DFT results

An ordered monolayer of the carboxylic acid C7H6O2 (R-COOH → RCOO* + ½ H2, R = phenyl) on pristine (111) facet of Ir (coverage 5.24 molecules nm⁻², 2 per surface cell) was studied in rev-vdW-DF2 (remark: not checked against measurements), where its WF of the uncoated surface equals 5.79 eV.
Within optB88-vdW on rev-vdW-DF2 geometries, an ordered monolayer of the phosphonic acid C12H27O3P (R-PO(OH)2 → RPO3H* + ½ H2, R = dodecyl) on pristine (0001) facet of Ti (coverage 3.37 molecules nm⁻², 1 per surface cell) (remark: not checked against measurements; r2SCAN+rVV10's magnetism here may be an artefact; noisy by about 0.05 eV) is found to have a WF of the uncoated surface of 4.58 eV.
An ordered monolayer of the thiol C7H8S (R-SH → RS* + ½ H2, R = benzyl) on pristine (111) facet of Al (coverage 4.84 molecules nm⁻², 2 per surface cell) was studied in r2SCAN+rVV10 on rev-vdW-DF2 geometries (remark: not checked against measurements), where its WF of the uncoated surface equals 4.18 eV.